Computed values

1. AlGa2ScO6 (space group R3, no. 146): GGA-PBE hole effective mass mh* harmonically averaged over directions 2.071 mₑ